First-principles data

Within r2SCAN, ThCaTe3 [#12] is found to have a heat of formation of -1.60 eV per atom.
Within r2SCAN, RhErBa3O6 [#167] is found to have a heat of formation of -2.79 eV per atom.
C5H3O4 [P21/c] was studied in r2SCAN, where its heat of formation equals -0.73 eV per atom.
PbBrCl [#62] was studied in r²SCAN+rVV10, where its heat of formation equals -1.28 eV per atom.
Nd4O4Se3 [#38] was studied in r2SCAN, where its heat of formation equals -3.02 eV per atom.
Bi4Na3Te8 [#164] was studied in r2SCAN, where its heat of formation equals -0.52 eV per atom.
LaRuIn [P-62m] was studied in r2SCAN, where its heat of formation equals -0.39 eV per atom.
Within r²SCAN+rVV10, Tl2CO3 [#12] is found to have a heat of formation of -1.24 eV per atom. As measured, Tl2CO3 (C2/m) has a formation enthalpy of -700 kJ/mol (298 K).
Within r2SCAN, Cs2Mg2(SO4)3 [P63] is found to have a heat of formation of -2.07 eV per atom.
KMgCl3 [Pnma] was studied in r²SCAN+rVV10, where its heat of formation equals -2.27 eV per atom.
Within r2SCAN, In2Ca3O6 [#5] is found to have a heat of formation of -2.55 eV per atom.
Within r2SCAN, NdNiAl [Pnma] is found to have a heat of formation of -0.51 eV per atom.